Within r2SCAN + spin-orbit coupling, D023 Al₃Zr (ZrAl3 prototype, tI16) (remark: not checked against measurements) is found to have a (ħω_p,a)² of 23.5 eV² and a squared Drude plasma frequency (ħω_p)² along c of 12.5 eV².
Within r2SCAN + spin-orbit coupling, WC-type TaN (remark: not checked against measurements) is found to have a (ħω_p,a)² of 0.209 eV² and a squared Drude plasma frequency (ħω_p)² along c of 0.197 eV².
Within RPBE, MoIr3 in P63/mmc (remark: not checked against measurements) is found to have a (ħω_p,a)² of 27.5 eV² and a squared Drude plasma frequency (ħω_p)² along c of 29.0 eV².
WAlB in Cmcm was studied in RPBE (remark: not checked against measurements), where its (ħω_p,a)² equals 19.1 eV², its bb component of the squared intraband plasma frequency, (ħω_p,bb)² equals 4.68 eV² and its squared Drude plasma frequency (ħω_p)² along c equals 11.1 eV².
Within RPBE, TiNi2Cu in Pmmn (with the a axis shorter than b) (remark: not checked against measurements) is found to have a (ħω_p,a)² of 21.4 eV², a bb component of the squared intraband plasma frequency, (ħω_p,bb)² of 18.5 eV² and a squared Drude plasma frequency (ħω_p)² along c of 9.03 eV².
TiRh3 in Pm-3m was studied in r2SCAN + spin-orbit coupling (remark: not checked against measurements), where its Drude plasma frequency squared, (ħω_p,D)² equals 37.3 eV².
Within r²SCAN, C15 Al2Ca in Fd-3m (remark: not checked against measurements) is found to have a Drude plasma frequency squared, (ħω_p,D)² of 36.2 eV².
Within RPBE, bct In (remark: not checked against measurements) is found to have a (ħω_p,a)² of 91.5 eV² and a squared Drude plasma frequency (ħω_p)² along c of 92.3 eV².
Within PBEsol, Al₂CuMg in Cmcm (remark: not checked against measurements) is found to have a (ħω_p,a)² of 46.8 eV², a bb component of the squared intraband plasma frequency, (ħω_p,bb)² of 30.2 eV² and a squared Drude plasma frequency (ħω_p)² along c of 50.0 eV².
Within RPBE, ScCu₂ in I4/mmm (remark: not checked against measurements) is found to have a (ħω_p,a)² of 21.7 eV² and a squared Drude plasma frequency (ħω_p)² along c of 17.3 eV².
NbAu₂ in P6/mmm was studied in RPBE (remark: not checked against measurements; the lattice has imaginary phonons at 295 K in one or more functionals), where its (ħω_p,a)² equals 7.92 eV² and its squared Drude plasma frequency (ħω_p)² along c equals 41.2 eV².
Within RPBE, Li2MgIn in Fm-3m (remark: not checked against measurements) is found to have a Drude plasma frequency squared, (ħω_p,D)² of 42.4 eV².
Within RPBE, CsCl-type MgAu (remark: not checked against measurements) is found to have a Drude plasma frequency squared, (ħω_p,D)² of 73.6 eV².
NiCuSb2 in P-3m1 was studied in r²SCAN (remark: not checked against measurements), where its (ħω_p,a)² equals 44.8 eV² and its squared Drude plasma frequency (ħω_p)² along c equals 26.9 eV².
Zr4Al3 in P6/mmm was studied in RPBE (remark: not checked against measurements), where its (ħω_p,a)² equals 9.86 eV² and its squared Drude plasma frequency (ħω_p)² along c equals 22.4 eV².
Sc₂RuIn in P4/mmm was studied in RPBE (remark: not checked against measurements), where its (ħω_p,a)² equals 12.8 eV² and its squared Drude plasma frequency (ħω_p)² along c equals 25.4 eV².